DFT results

clean Ru(0001) surface, reaction Ti(NMe2)4 → C8H23N4Ti* + H* (by C-H scission; Ti(NMe2)4 = tetrakis(dimethylamido)titanium) at a full inhibitor layer of acetylacetone (enol) (bound by Hacac → C5H7O2* + ½ H2; 2.5 per nm²), 1.57 nm² cell
functional: r²SCAN+rVV10
remark: the inhibitors move aside, over an unknown barrier
qB(reacting Ru, TS) from Bader charge analysis: 0.03 e
qB(reacting C, TS) from Bader charge analysis: 0.52 e
qB(reacting H, TS) from Bader charge analysis: -0.19 e